| Crystal | Symmetry | Case | Functional | Remark | Result |
|---|---|---|---|---|---|
| diamond cubic Si | Fd-3m | interstitial W, charge +1, spin 1/2, about C3v symmetry, nucleus: Si with 4 Si at 2.35 to 2.37 Å, 5.93 Å from the atom with the most spin, mean of 3 alike | HSE06 | sensitive to the k-mesh | net spin on the atom (in its Voronoi cell) 0.007 electrons; net s spin on the atom (in its PAW sphere) 0.001 electrons; net p spin on the atom (in its PAW sphere) 0.003 electrons |
| monoclinic hafnium dioxide | P21/c | point defect Mo(i), charge +2, spin 1, about Ci symmetry, nucleus: Hf with 7 O at 2.03 to 2.25 Å, 3.3 Å from the atom with the most spin, mean of 2 alike | DD-PBE0 on HSE06 geometries | the ground state is unsure | net spin on the atom (in its Voronoi cell) 0.000 electrons |